Computed values

With PBEsol ΔSCF on r2SCAN+rVV10 geometries, we obtain for a surface Zn atom (bonded to 3 O, and to N of the adsorbate; 1.6 Å below the adsorbate-free surface's top heavy atom) beside reacted trisilylamine (split into H8NSi3 (on O and Zn) and H (on Ga)) on bare a-InGaZnO4 surface (coverage 0.86 per nm²) (remark: its lab check passed, but had no case like this; one small patch, and a learned potential made the glass; other products may be lower) a ΔBE(Zn 2p3/2) vs. the substrate peak of 0.31 eV.